Calculated properties

crystal, space group, case, functional, remark, result
Co6Zn3Si2Ge, Cmmm, +1% biaxial strain in the (001) plane, DFT (r2SCAN), without LO-TO splitting, top optical phonon 369 cm-1
YScAu2O6, "P2/m, no. 10", -, rMS-RPBEl, doubtful: it includes the strain energy of another functional's geometry, energy of formation -1.65 eV/atom